| Crystal | System | Method | Remark | Initial-state O 1s core-level shift (CLS) from the mean O binding energy in the defect-free film [eV] | Initial-state O 1s core-level binding energy shift relative to the same atom in the defect-free structure [eV] |
|---|---|---|---|---|---|
| a-Ga-Zn-O (cation ratio Ga:Zn = 1:2) | O atom (bonded to 1 Ga and 3 Zn; 2.58 Å from the defect) at an O vacancy with one H 3.9 Å away (charge -1; as H on metal; the missing O was bonded to 4 Zn; the metals nearest to the vacant site are Zn at 1.6 Å, Zn at 1.8 Å, Zn at 1.9 Å, Zn at 2.1 Å and Zn at 2.9 Å) | DFT-r2SCAN | not checked against measurements; a learned potential made the glass; it may ionize in a larger cell; metals trap two of the electrons, and in HSE06 such forms are almost never as stable as charge +1; without the cell's charged background, about 0.2 eV higher per unit of positive charge; with the core hole its sign may differ | -0.20 | -0.21 |
| a-In-Ga-O (cation ratio In:Ga = 1:1) | O atom (bonded to 2 In and 2 Ga; 2.23 Å from the defect) at an O vacancy (charge +2; the missing O was bonded to 1 In and 2 Ga; nearest metals In at 2.2 Å, Ga at 2.4 Å, Ga at 2.8 Å, In at 2.9 Å and In at 3.4 Å) | DFT-r2SCAN | not checked against measurements; a learned potential made the glass; includes a lasting rearrangement of the glass; without the cell's charged background, about 0.2 eV higher per unit of positive charge; with the core hole its sign may differ | 0.24 | 0.34 |
| a-In-Ga-O (cation ratio In:Ga = 2:1) | O atom (bonded to 4 In; 2.83 Å from the defect) at an O vacancy (charge 0; the missing O was bonded to 2 In and 2 Ga; nearest metals Ga at 1.6 Å, Ga at 1.7 Å, In at 2.6 Å, In at 2.8 Å and Ga at 3.4 Å) | DFT-r2SCAN | not checked against measurements; a learned potential made the glass; includes a lasting rearrangement of the glass; with the core hole its sign may differ | 0.31 | -0.03 |
| amorphous In-Ga-Zn-O (In:Ga:Zn = 2:1:2) | O atom (bonded to 2 In, 1 Ga and 1 Zn; 3.35 Å from the defect) at an O vacancy holding two H (charge +2; as one H on metal and a hydroxyl; the missing O was bonded to 3 In and 1 Zn; nearest metals Zn at 1.9 Å, In at 2.1 Å, In at 2.2 Å, Ga at 3.7 Å and In at 3.8 Å) | DFT-r2SCAN | not checked against measurements; a learned potential made the glass; without the cell's charged background, about 0.2 eV higher per unit of positive charge; with the core hole its sign may differ | -0.38 | -0.02 |